Calculated properties

Q: What does r2SCAN ΔSCF give for non-crystalline Ga-Zn oxide of metal composition Ga:Zn = 2:1 (pristine structure from quench run 6) (remark: such values missed their lab check; a learned potential made the glass)?
A: The avg. O 1s − Ga 2p BE separation shift (sample minus β-Ga2O3 crystal) is -0.12 eV and the avg. O 1s − Zn 2p BE separation shift (sample minus ZnO crystal) is 0.00 eV.

Task: estimate the GGA-PBEsol result for wurtzite GaN with Zn on 8.33% of the cation sites and Si on 8.33% of the cation sites ((0001) film at -2% biaxial strain, one quasi-random Ga40Zn4Si4N48 cell, uniform polarization reversal through the layered hexagonal structure) (remark: not checked against measurements).
Answer: energy barrier to polarisation reversal, ΔE_b 616.6 meV per formula unit, E_reversed − E_initial (dopants fixed in place) 0.8 meV per formula unit and switched charge density along c divided by two (P_s) 143.7 μC/cm²

Q: What does harmonic transition-state theory on RPBE//rev-vdW-DF2 give for the dissociation of adsorbed CH3CH2OH into adsorbed CH3CH2O and H on the Ir(111) surface precovered with 1.9 MeCp ligands per nm² (1.61 nm² of surface per periodic cell) (remark: the reactant is unbound in this method, so this means little)?
A: The decadic logarithm of the forward rate coefficient in s⁻¹ at 200 °C is 6.8, the decadic logarithm of the forward rate coefficient in s⁻¹ at 300 °C is 7.7 and the decadic logarithm of the forward rate coefficient in s⁻¹ at 400 °C is 8.4.

Task: estimate the RPBE//rev-vdW-DF2 result for the elementary step SiH2I2* → SiH2I* + I* over Ni/Si-terminated NiSi(111) with 7.8 Ni adatoms per nm² (1.16 nm² of surface per periodic cell) (remark: the surface itself rearranges; an adsorbate has partly split; an adsorbed state may be short-lived; it may split as it lands; the path may rise further; only an estimate, as no saddle converged; further bonds break past the saddle).
Answer: activation energy from the adsorbed reactant 0.02 eV

Task: estimate the rev-vdW-DF2 result for an ordered monolayer of the thiol C6HF5S (R-SH → RS* + H*, R = pentafluorophenyl, H* on a surface anion) on clean (001) surface of monoclinic HfO2 (remark: not checked against measurements; the surface may rebuild to a lower form; a small difference, which magnifies errors; at one density or more, includes a rearrangement of the surface; at one density or more, the reference surface relaxed to a lower form).
Answer: differential reaction energy per molecule from 1.90 to 2.53 molecules/nm² (negative = favorable) -1.6 eV

Task: estimate the HISS result for the boron-nitrogen pair (B_Ge–N_Ge) in α-germanium (N↑ − N↓ equivalent to 0 μB at q = 0 and 1 μB at q = -1) (remark: the pair isn't bound at some charges; such barriers missed their lab check, and real ones can be far lower).
Answer: electron capture barrier from Marcus theory (initial charge state 0) 0.10 eV and E_b (Marcus), hole capture, q = -1 1.24 eV

Task: estimate the r²SCAN result for the indium-silicon pair (In_Ga–Si_Ga) in monoclinic gallium(III) oxide (charge +1, on the Ga site with 6 O at 1.94 to 2.07 Å and the Ga site with 4 O at 1.84 to 1.87 Å, atom: Si with 4 O at 1.64 to 1.66 Å, part of the defect).
Answer: ground-state Bader charge of Si 3.21 e

Q: What does HSE06 at r2SCAN's lattice give for the silicon-vacancy pair (Si_La–V_O) in hexagonal lanthana (charge +2, at a 6-fold site of O, C1 but nearly Cs symmetry, local vibrational mode: the 2nd highest of 4, mainly a stretch of O-Si) (remark: its lab check passed, but had no case like this)?
A: The harmonic wavenumber ν̃ is 863 cm-1.

Q: What does HSE give for H on Te's site in rhombohedral Bi2Te3 (R-3m) (on the 6c site with 3 Bi + 2 Te neighbours at a mean 3.36 Å) (remark: a charge may not be stable; spin-orbit coupling matters here, and is left out; this method missed its lab check)?
A: The (3-/1+) transition level above the valence band is 0.62 eV and the (3-/1+) transition level below the conduction band is 0.24 eV.

Q: What does r2SCAN on r2SCAN+rVV10 geometries give for a surface O atom (bonded to Ti, and to Ta of the adsorbate; accepting an H bond from O; 0.3 Å above the adsorbate-free surface's top heavy atom) beside reacted Ta(NMe2)5 (turned into C10H31N5Ta (with H from the slab, on O)) on hydroxylated anatase TiO2(001) surface (4.7 terminal OH/nm²) (adsorbed at a surface density of 0.78 × 10¹⁴ per cm²) (remark: the real surface's full reconstruction is left out; other products may be lower)?
A: The ground-state Bader charge of O is -1.16 e and the Bader charge of O with the core hole (hole charge included) is -0.74 e.

Task: estimate the rev-vdW-DF2 on r2SCAN+rVV10 geometries result for one Zr atom on a free-standing 1H-MoSe2 monolayer with an Se tetravacancy, two adjacent sites vacant in both the top and bottom faces (remark: the same calculation in r2SCAN+rVV10 missed its lab check).
Answer: energy of the transition state for crossing the sheet, with the free atom as zero -6.23 eV and ΔE_TS for passing through the sheet (ref. adatom on pristine sheet) -3.65 eV

Q: What does optB88-vdW//rev-vdW-DF2 give for the reaction Rh(MeCp)(chd)* + O* → Rh(cyclo[CH2CHCHCHCHCH])(MeCp)* + OH* on Rh(211) precovered with 7.9 O per nm² (1.78 nm² cell, chd: 1,3-cyclohexadiene) (remark: the same calculation in rev-vdW-DF2 missed its lab check on clean surfaces' barriers; the layer rearranges into a higher form than its reference, and a lower one may exist; it binds differently on the clean surface; the clean surface's cell may differ in width)?
A: The change in transition-state energy from the clean surface, with both energies relative to the gas is 2.50 eV.